Calculated properties

Compound & Symmetry & System & Method & Remark & Result \\
\hline
GaN & - & Nb at the Ga position, charge +1, spin 1/2, about C1 symmetry, nucleus: Ga with 4 N at 1.94 to 1.97 Å, 3.29 Å from the atom with the most spin & PBEsol on HSE06 geometries & - & nuclear quadrupole coupling constant (NQCC) of gallium-69 9.30 MHz; integrated spin magnetization in the atom's Voronoi volume 0.014 electrons \\
gaseous MgCl(NEtMe) & - & name: chloro(ethylmethylamido)magnesium & binary-encounter-Bethe (BEB) theory on Hartree-Fock orbitals with an ωB97M-V threshold & this method missed its lab check & peak electron-impact total ionization cross section (TICS) 16.2 Å² \\
unpassivated silicon (100) in the p(2×2) tilted-dimer structure & - & C atom (bonded to 3 H and C; one of 9 alike) of intact adsorbed Ta(NtBu)(NEt2)3, θ = 0.42 nm⁻² & r²SCAN ΔSCF on r²SCAN+rVV10 geometries & not checked against measurements; at best metastable, as a reacted form is lower & core-level C 1s binding-energy shift (relative to C bonded to 3 H and C in gaseous Ta(NtBu)(NEt2)3, a mean over 9 such atoms) 0.36 eV; initial-state part of the C 1s shift (relative to C bonded to 3 H and C in gaseous Ta(NtBu)(NEt2)3, a mean over 9 such atoms) 1.42 eV; final-state (screening) part of the C 1s shift (relative to C bonded to 3 H and C in gaseous Ta(NtBu)(NEt2)3, a mean over 9 such atoms) -1.06 eV \\
gas-phase protolysis Rh(EtCp)(cod) + HI → Rh(cod)I + EtCpH & - & EtCpH: 1-ethylcyclopentadiene, cod: 1,5-cyclooctadiene & ωB97X-D3(BJ) & - & ΔrS(298 K, 1 bar) 56.9 J/(mol K); ZPE correction to ΔH_rxn 10.1 kJ/mol \\
α-cristobalite SiO₂ (101) with silanol number αOH = 4.9 nm⁻² (single silanols) & - & C atom (in a molecule with no bond to the surface; bonded to H, 2 C and Ru; one of 5 alike) of intact adsorbed RuCpEt(CO)2, θ = 0.61 nm⁻² & PBEsol ΔSCF on r²SCAN+rVV10 geometries & not checked against measurements & core-level C 1s binding-energy shift (relative to C bonded to H, 2 C and Ru in gaseous RuCpEt(CO)2) -0.03 eV \\
adsorbed CH₃CHCHC on Ir(100) & - & - & rev-vdW-DF2 & - & nearest surface Ir distance from adsorbate C 1.97 Å; maximum C-C bond length within the adsorbate 1.50 Å; C–H bond length in the adsorbate 1.10 Å \\
bare Ru(0001) & - & surface Ru atom (bonded to 9 Ru, and to F of the adsorbate; level with the adsorbate-free surface's top heavy atom; one of 3 alike) beside intact adsorbed TiF4, coverage 0.99 per nm² & r²SCAN ΔSCF on r²SCAN+rVV10 geometries & its lab check passed, but had no case like this & Ru 3d5/2 BE (vs. EF, one-point calibration to experiment) 279.84 eV; Ru 3d5/2 binding energy shift relative to the substrate peak -0.16 eV; initial-state part of BE(Ru 3d5/2) − BE(substrate Ru 3d5/2) -0.08 eV; final-state term of ΔEB(Ru 3d5/2) relative to the substrate peak -0.08 eV \\
amorphous Ga-Zn oxide (Ga:Zn = 1:1) & - & hydroxyl's O at interstitial H (charge +1) & r²SCAN ΔSCF & a learned potential made the glass; without the cell's charged background, about 0.2 eV higher per unit of positive charge; some sites include a lasting rearrangement of the glass & O 1s core-level shift (CLS) averaged over the 5 sites with 3 Zn as bonded neighbours and referenced to the mean O binding energy in the defect-free film 1.62 eV \\
SiC & P6₃mc & Mo substituting for Si at the C-core vacancy-type Frank partial dislocation, 4H polytype, b = 1/4[0001], u = ⟨11-20⟩, stacking-fault plane (0001), lowest-energy core model found, linear defect density 1 per 12.3 Å & DFT (r2SCAN) & not checked against measurements & charge transition level ε(+1/0) at the dislocation core, relative to the bulk VBM 0.79 eV; ε(+2/+1) − E_VBM in the bulk 0.33 eV; ε(+1/0) − E_VBM in the bulk 0.88 eV \\
amorphous In-Ga-Zn oxide (In:Ga:Zn = 3:2:1) & - & Ga atom (bonded to 4 O; 3.72 Å from the defect) at interstitial H (charge -1; as a hydroxyl; nearest metals Ga at 2.3 Å, Zn at 2.6 Å, In at 2.7 Å, Ga at 2.7 Å and Ga at 3.0 Å) & LAK on r²SCAN geometries & such values missed their lab check; a learned potential made the glass; it may ionize in a larger cell; metals trap two of the electrons, and in HSE06 such forms are almost never as stable as charge +1 & NQCC C_Q for Ga-71 23.9 MHz \\
alpha-Al₂O₃ & R3̄c & pair made of C at the O position and Ga at the Al position, ground-state configuration in each charge state & DD-r²SCAN & not checked against measurements & lowest eigenvalue of the elastic dipole tensor in charge state -2, with the Fermi level at the VBM (positive for lattice expansion) 12.4 eV; intermediate principal value of the force dipole tensor (elastic dipole, positive for dilation of the crystal) in the -2 charge state, EF at the valence band top 30.3 eV; elastic dipole tensor, max. principal value (q = -2, EF at VBM, > 0 for expansion) 33.6 eV \\
am-In₂O₃ & - & In atom (bonded to 5 O at 2.00 to 2.18 Å), quenched sample no. 7, free of defects & HSE06 on r²SCAN geometries & such values missed their lab check, which had only other elements; a learned potential made the glass & ¹¹⁵In quadrupolar coupling constant C_Q 350 MHz \\
Cl_O in amorphous In-Ga-Zn-O (In:Ga:Zn = 2:1:1) & - & at an O site with original In–O bond lengths of 2.02, 2.06 and 2.12 Å & HISS & a learned potential made the glass; not checked against measurements; one site in one model; one of its charges may have a lower form; the ion has left its site, so it's more like an interstitial near a neutral vacancy & transition level ε(-/+) measured down from the CBM -0.24 eV \\
zb-GaN:Mg,W with Mg on 12.5% and W on 4.17% of cation sites & - & zero stress, one Ga₄₀Mg₆W₂N₄₈ special quasirandom structure (SQS) & r²SCAN+rVV10 & - & ECN of N 3.9; mean bond length around N 1.952 Å \\
monoclinic HfO₂(001) surface after amination, with 3.8 bridging NH₂ per nm² and 3.8 bridging OH per nm² & - & those unreacted O-H bonds that were held in place (3 per cell) around the step N-H* + SiMe3(NMe2) → N-SiMe3* + HNMe2, cell area 1.1 nm² & finite-field PBEsol & not checked against measurements; each bond is taken as a local mode & total infrared stretching intensity before the reaction step, polarised perpendicular to the surface 3 km/mol \\
clean β-Si₃N₄(101̄0) surface & - & F atom (in F4W; bonded to W; one of 4 alike) of reacted WF6 (split into F4W (on N) and 2 × F (on Si)), θ = 0.76 nm⁻² & PBEsol ΔSCF on r²SCAN+rVV10 geometries & its lab check passed, but had no case like this; other products may be lower; less sure, as electrons probably drifted into a level that the hole pulls down & F 1s core ionization energy (relative to the vacuum level of the surface with no adsorbate, calibrated using one experimental peak) 690.65 eV \\
aqueous conversion of [La(C5H7O2)(OH)(H2O)4]⁺ (distorted pentagonal bipyramidal, singlet, ligand bound by 2 carbonyl O) to [La(C5H7O2)(OH)(H2O)3]⁺ (trigonal prismatic, singlet, ligand bound by 2 carbonyl O) & - & balanced by liquid water; ligand, in any protonation state: acetylacetonate & PBE0-D3(BJ)/SMD//B3LYP-D4 with no outer waters & not checked against measurements & standard Gibbs energy change (ΔG°, 25 °C) -1.4 kJ/mol \\
the aqueous conversion of [Bi(C6H6O7)(H2O)5]⁺ (distorted dodecahedral, singlet, ligand bound by 1 alcohol OH and 2 carboxyl O, protonated at carboxyl O and coordinated alcohol O) to [Bi(C6H6O7)(H2O)4]⁺ (pentagonal bipyramidal, singlet, ligand bound by 1 alcohol OH and 2 carboxyl O, protonated at carboxyl O and coordinated alcohol O) & - & balanced by liquid water; ligand, in any protonation state: citrate & ωB97M-V/SMD//B3LYP-D4 with no outer waters & not checked against measurements & standard Gibbs energy change (ΔG°, 25 °C) -0.6 kJ/mol \\
OH/H-terminated Ge(100)-(2×1) (one of each per dimer, all OH on the same side of the dimer row) & - & C atom (in C2H5Zn; bonded to 3 H and C) of the adsorbed product of the step O-H* + ZnEt2 → O-ZnEt* + C2H6, θ = 0.78 nm⁻² & r²SCAN ΔSCF on r²SCAN+rVV10 geometries & not checked against measurements; the product may have lower forms & C 1s chemical shift with respect to C bonded to 3 H and C in diethylzinc vapor -0.97 eV; initial-state part of the C 1s shift (relative to C bonded to 3 H and C in gaseous ZnEt2) 0.30 eV; final-state effect on the C 1s BE shift relative to C bonded to 3 H and C in gaseous ZnEt2 -1.27 eV \\
C & Fd3̄m & pair made of a Sn substitutional and a C vacancy, charge -1, spin 1/2, about C2h symmetry, nucleus: C with 4 C at 1.54 to 1.55 Å, 2.41 Å from the atom with the most spin, mean of 4 alike & PBEsol on HSE06 geometries & not a gapped ground state in this method & isotropic ¹³C hyperfine coupling constant 7.94 MHz; axial component b of the carbon-13 hyperfine tensor (A∥ = a + 2b) 1.40 MHz; integrated spin magnetization in the atom's Voronoi volume 0.010 electrons \\
clean (101)-oriented anatase-type TiO₂ surface & - & C atom (in CH3; bonded to 3 H, and to Ti of the surface; one of 2 alike) of the adsorbed product of the step AlMe2* → AlMe* + Me* (earlier: AlMe3 monomer dissociates at its bond to Me), θ = 0.86 nm⁻² & HSE06 ΔSCF on r²SCAN+rVV10 geometries & its lab check passed, but had no case like this; the product may have lower forms & C 1s core ionization energy (relative to the vacuum level of the surface with no adsorbate, calibrated using one experimental peak) 288.04 eV \\
amorphous SiOCN with 11 at.% H (Si₄₀O₄₀N₁₈C₁₀H₁₄ model) & - & reaction Si-O + HCl → Si-Cl + H-O of one molecule with one Si-O bond, for cleavage of one typical 1.66 Å bond between the Si under attack (bound to 2 O, 1 N, 1 C) and the departing O (bound to 2 Si, bond angle 120°) & r²SCAN on r²SCAN+rVV10 geometries & not checked against measurements; the glass is a bond-switching model & E(pre-reaction complex) − E(empty glass) − E(free molecule) 0.18 eV \\
AlN & - & pair made of Hf at the Al position and H at an interstitial site, charge -1, spin 1/2, about C1 symmetry, nucleus: Al with 4 N at 1.88 to 1.90 Å, 3.2 Å from the atom with the most spin & PBEsol on HSE06 geometries & - & integrated spin magnetization in the atom's Voronoi volume 0.008 electrons \\
Si-H cleavage by OH⁻(aq) in Si(SiH₃)₃-H (cluster model for Si) & - & associative pathway, 2 additional explicit waters, etchant concentration 1 mol/L & ωB97M-V/C-PCM//B3LYP-D4 & this method missed its lab check & Gibbs free energy of the reactant complex relative to the separated reactants at 25 °C 37.3 kJ/mol; relative Gibbs energy of TS1 (Si-O formation, 25 °C, separated reactants taken as zero) 29.7 kJ/mol; Gibbs free energy at 25 °C of adduct intermediate Int1 referenced to the infinitely separated reactants 8.1 kJ/mol; Gibbs free energy of TS2 (Si–H bond cleavage) relative to the separated reactants at 25 °C 56.6 kJ/mol; G_rel of intermediate 2 after bond scission and attachment of a new group to the center (25 °C, reference: separated reactants) 45.8 kJ/mol; relative free energy of the product complex (PC) at 25 °C, with the sum of the isolated reactants set to zero -56.9 kJ/mol \\